DFT results

tetragonal Mg4ZnSe5 (I-4m2), (100) facet, 6.2 Å slab by BLYP => valence band maximum below the vacuum level 5.4 eV
Bi2Sb2S3Te3, neutral Te vacancy (6-fold site) in a sheet, 20-atom cell by r2SCAN meta-GGA => valence band maximum below the vacuum level 4.8 eV
tetragonal Ni14GaAl (P4/mmm), Al_Ni^{0} center (site 3 of 5), simulation box of 32 atoms by DFT (PBEsol) => average DOS within approximately ±0.4 eV of the Fermi level 1.338 states/eV per atom, degree of spin polarisation around EF -30.43 %, cell spin magnetic moment 8.07 μB, largest local spin magnetic moment μ_spin 0.446 μB
TiRh3, (111)-oriented slab, approx. thickness 13 Å, Zn instead of the outermost Rh by HSE06 hybrid DFT => calculated bandgap energy 0.0 eV
CaSc4Ga5 (P4/mmm), (110) surface, 9.5 Å film by HSE06 hybrid DFT => work function φ 3.7 eV
B2 PdAl (Pm-3m), Fe substituting for Pd, 1 in 16 by r2SCAN+rVV10 (remark: doubtful) => substitution energy 1.3 eV
FrHO (Cmc21), neutral O interstitial, 36-atom cell, from the pure elements by HSE06 hybrid DFT (remark: doubtful: it includes the strain energy of another functional's geometry) => energy of formation 2.8 eV
cubic LiScPdSn (F-43m), Sc_Li^{0} center, vs. pure elements, 32 atoms/cell by DFT (PBEsol) (remark: doubtful) => energy of formation 1.5 eV